crystal, symmetry, system, theory, calculated widest band gap in the vicinity of the Fermi level [eV], calculated highest occupied to lowest unoccupied eigenvalue gap [eV]
CdPbSeTe, P1, "Al_{Pb} center (next to 3 Se), 1 out of 9", rVV10, 0.518, 0.000